DFT results

Formula & Symmetry & Theory & Result \\
\hline
zinc cobaltite & Fd-3m, No. 227 & Boltzmann equation in r²SCAN+U & share of the lattice thermal conductivity that is tunnelling between modes at 300 K by the Boltzmann equation in r2SCAN+U 1.13 %; ratio of the best direction's lattice thermal conductivity to the worst's at 300 K by the Boltzmann equation in r2SCAN+U 1.00; lattice thermal conductivity in its worst direction at 300 K by the Boltzmann equation in r2SCAN+U 61.66 W/(m K); mean width of the phonons, as a share of their frequency, at 300 K by the Boltzmann equation in r2SCAN+U 0.31 %; mean lattice thermal conductivity in r2SCAN+U at 300 K 61.7 W/(m K) \\
Ti2VO4 & Fdd2 & Boltzmann equation in r²SCAN+U & share of the lattice thermal conductivity that is tunnelling between modes at 300 K by the Boltzmann equation in r2SCAN+U 4.48 %; mean width of the phonons, as a share of their frequency, at 300 K by the Boltzmann equation in r2SCAN+U 1.33 % \\
SrCu2O2 & I41/amd, No. 141 & Boltzmann equation in r²SCAN+U & share of the lattice thermal conductivity that is tunnelling between modes at 300 K by the Boltzmann equation in r2SCAN+U 12.12 %; ratio of the best direction's lattice thermal conductivity to the worst's at 300 K by the Boltzmann equation in r2SCAN+U 1.09; lattice thermal conductivity in its worst direction at 300 K by the Boltzmann equation in r2SCAN+U 2.59 W/(m K); mean width of the phonons, as a share of their frequency, at 300 K by the Boltzmann equation in r2SCAN+U 4.85 %; mean lattice thermal conductivity in r2SCAN+U at 300 K 2.67 W/(m K) \\
Ni2SiO4 & Fd-3m & Boltzmann equation in r²SCAN+U & share of the lattice thermal conductivity that is tunnelling between modes at 300 K by the Boltzmann equation in r2SCAN+U 1.62 %; mean width of the phonons, as a share of their frequency, in r2SCAN+U at 300 K 1.0 % \\
Cu5MgO8 & I-4m2, No. 119 & Boltzmann equation in r²SCAN+U & share of the lattice thermal conductivity that is tunnelling between modes at 300 K by the Boltzmann equation in r2SCAN+U 2.61 %; mean width of the phonons, as a share of their frequency, at 300 K by the Boltzmann equation in r2SCAN+U 1.25 % \\
GdYV2O8 & I-4m2, No. 119 & Boltzmann equation in r²SCAN+U & share of the lattice thermal conductivity that is tunnelling between modes at 300 K by the Boltzmann equation in r2SCAN+U 4.64 %; mean width of the phonons, as a share of their frequency, at 300 K by the Boltzmann equation in r2SCAN+U 2.03 % \\
SrCoGe2O6 & C2/c, No. 15 & Boltzmann equation in r²SCAN+U & share of the lattice thermal conductivity that is tunnelling between modes at 300 K by the Boltzmann equation in r2SCAN+U 8.44 %; mean width of the phonons, as a share of their frequency, at 300 K by the Boltzmann equation in r2SCAN+U 1.94 % \\
V2SiO4 & Fd-3m, No. 227 & Boltzmann equation in r²SCAN+U & share of the lattice thermal conductivity that is tunnelling between modes at 300 K by the Boltzmann equation in r2SCAN+U 1.46 %; mean width of the phonons, as a share of their frequency, at 300 K by the Boltzmann equation in r2SCAN+U 0.64 % \\
ilmenite-type CuVO3 & R-3, No. 148 & Boltzmann equation in r²SCAN+U & share of the lattice thermal conductivity that is tunnelling between modes at 300 K by the Boltzmann equation in r2SCAN+U 15.24 %; ratio of the best direction's lattice thermal conductivity to the worst's at 300 K by the Boltzmann equation in r2SCAN+U 1.90; lattice thermal conductivity in its worst direction at 300 K by the Boltzmann equation in r2SCAN+U 2.20 W/(m K); mean width of the phonons, as a share of their frequency, at 300 K by the Boltzmann equation in r2SCAN+U 4.68 %; mean lattice thermal conductivity at 300 K by the Boltzmann equation in r2SCAN+U 3.52 W/(m K) \\
SnVO4 & Cmmm, No. 65 & Boltzmann equation in r²SCAN+U & share of the lattice thermal conductivity that is tunnelling between modes at 300 K by the Boltzmann equation in r2SCAN+U 1.94 %; mean width of the phonons, as a share of their frequency, in r2SCAN+U at 300 K 1.7 % \\
CuGa2(SeO3)4 & P21/c, No. 14 & Boltzmann equation in r²SCAN+U+rVV10 & share of the lattice thermal conductivity that is tunnelling between modes at 300 K by the Boltzmann equation in r2SCAN+U 15.00 %; mean width of the phonons, as a share of their frequency, in r2SCAN+U with dispersion forces at 300 K 2.3 % \\
BaCu(PO4)F & P212121, No. 19 & Boltzmann equation in r²SCAN+U & share of the lattice thermal conductivity that is tunnelling between modes at 300 K by the Boltzmann equation in r2SCAN+U 19.46 %; mean width of the phonons, as a share of their frequency, in r2SCAN+U at 300 K 3.1 % \\
ferberite (iron(II) tungstate) & - & Boltzmann equation in r²SCAN+U & share of the lattice thermal conductivity that is tunnelling between modes at 300 K by the Boltzmann equation in r2SCAN+U 7.76 %; mean width of the phonons, as a share of their frequency, in r2SCAN+U at 300 K 2.4 % \\
Zn2Ti3O8 & P63mc, No. 186 & Boltzmann equation in r²SCAN+U & share of the lattice thermal conductivity that is tunnelling between modes at 300 K by the Boltzmann equation in r2SCAN+U 21.69 %; ratio of the best direction's lattice thermal conductivity to the worst's at 300 K by the Boltzmann equation in r2SCAN+U 1.43; lattice thermal conductivity in its worst direction at 300 K by the Boltzmann equation in r2SCAN+U 3.08 W/(m K); mean width of the phonons, as a share of their frequency, at 300 K by the Boltzmann equation in r2SCAN+U 5.09 %; mean lattice thermal conductivity in r2SCAN+U at 300 K 4.00 W/(m K) \\
pseudobrookite iron(III) titanate & - & Boltzmann equation in r²SCAN+U & share of the lattice thermal conductivity that is tunnelling between modes at 300 K by the Boltzmann equation in r2SCAN+U 7.62 %; mean width of the phonons, as a share of their frequency, at 300 K by the Boltzmann equation in r2SCAN+U 3.07 % \\
MgV4O9 & P4/n, No. 85 & Boltzmann equation in r²SCAN+U & share of the lattice thermal conductivity that is tunnelling between modes at 300 K by the Boltzmann equation in r2SCAN+U 37.65 %; mean width of the phonons, as a share of their frequency, at 300 K by the Boltzmann equation in r2SCAN+U 6.53 % \\
Li4CrSbO6 & C2, No. 5 & Boltzmann equation in r²SCAN+U & share of the lattice thermal conductivity that is tunnelling between modes at 300 K by the Boltzmann equation in r2SCAN+U 13.93 %; mean width of the phonons, as a share of their frequency, at 300 K by the Boltzmann equation in r2SCAN+U 5.40 % \\
TiSn2O6 & P42/mnm, No. 136 & Boltzmann equation in r²SCAN+U+rVV10 & share of the lattice thermal conductivity that is tunnelling between modes at 300 K by the Boltzmann equation in r2SCAN+U 2.44 %; lattice thermal conductivity in its worst direction at 300 K by the Boltzmann equation in r2SCAN+U 20.81 W/(m K); ratio of the best direction's lattice thermal conductivity to the worst's at 300 K by the Boltzmann equation in r2SCAN+U 1.20; mean width of the phonons, as a share of their frequency, at 300 K by the Boltzmann equation in r2SCAN+U 1.24 %; mean lattice thermal conductivity in r2SCAN+U with dispersion forces at 300 K 22.2 W/(m K) \\
manganese(III) arsenate & P21/c, No. 14 & Boltzmann equation in r²SCAN+U & share of the lattice thermal conductivity that is tunnelling between modes at 300 K by the Boltzmann equation in r2SCAN+U 15.38 %; mean width of the phonons, as a share of their frequency, at 300 K by the Boltzmann equation in r2SCAN+U 2.67 % \\
Ni3Mo2O8(TeO3) & C2/m, No. 12 & Boltzmann equation in r²SCAN+U & share of the lattice thermal conductivity that is tunnelling between modes at 300 K by the Boltzmann equation in r2SCAN+U 8.07 %; mean width of the phonons, as a share of their frequency, in r2SCAN+U at 300 K 1.7 % \\
ZnNi3B4O10 & P1, No. 1 & Boltzmann equation in r²SCAN+U & share of the lattice thermal conductivity that is tunnelling between modes at 300 K by the Boltzmann equation in r2SCAN+U 7.99 %; mean width of the phonons, as a share of their frequency, at 300 K by the Boltzmann equation in r2SCAN+U 2.09 % \\